DFT results

ωB97M-V/SMD//B3LYP-D4 with 12 explicit outer waters predicts that the aqueous [Ni(OH)₄(H₂O)]²⁻ ion (square pyramidal, triplet) has a sum of IAO charges on the outer-shell water molecules of -0.90 e.
ωB97M-V/SMD//B3LYP-D4 with 12 explicit outer waters gives [Zr(NH₂O)(OH)₃(H₂O)₂] in water (pentagonal bipyramidal, singlet, ligand bound by 1 O on N and 1 amine N; ligand, in any protonation state: hydroxylamine) a sum of IAO charges on the outer-shell water molecules of -0.17 e.
ωB97M-V/SMD//B3LYP-D4 with 12 explicit outer waters gives aqueous [RhCl4(H2O)2]⁻ (octahedral, singlet) a sum of IAO charges on the outer-shell water molecules of 0.02 e.
ωB97M-V/SMD//B3LYP-D4 with 12 explicit outer waters gives the [Au(C₂H₃N₃)(H₂O)₃]³⁺ complex in water (square planar, singlet, ligand bound by 1 ring N, protonated at ring N; ligand, in any protonation state: 1,2,4-triazole) a sum of IAO charges on the outer-shell water molecules of 0.91 e.
ωB97M-V/SMD//B3LYP-D4 with 12 explicit outer waters predicts that [RuF(OH)₄(H₂O)]⁻ in aqueous solution (S = 1 state in an octahedral environment) (remark: a structure keeps a stray imaginary mode) has a sum of IAO charges on the outer-shell water molecules of -0.31 e.
ωB97M-V/SMD//B3LYP-D4 with 12 explicit outer waters gives the aqueous [Au(CH₄N₂S)₂]⁺ ion (linear, singlet, ligand bound by 2 S; ligand, in any protonation state: thiourea) a sum of IAO charges on the outer-shell water molecules of 0.12 e.
ωB97M-V/SMD//B3LYP-D4 with 12 explicit outer waters predicts that the aqueous [Fe(C₄H₅NO₄)(H₂O)₃]⁺ ion (octahedral, sextet, ligand bound by 1 amine N and 2 carboxyl O; ligand, in any protonation state: iminodiacetate) has a sum of IAO charges on the outer-shell water molecules of 0.40 e.
ωB97M-V/SMD//B3LYP-D4 with 12 explicit outer waters gives the aqueous [Ga(C₃H₆NO₂)(H₂O)₄]²⁺ ion (octahedral, singlet, ligand bound by 1 amine N and 1 carboxyl O; ligand, in any protonation state: L-alaninate) a sum of IAO charges on the outer-shell water molecules of 0.67 e.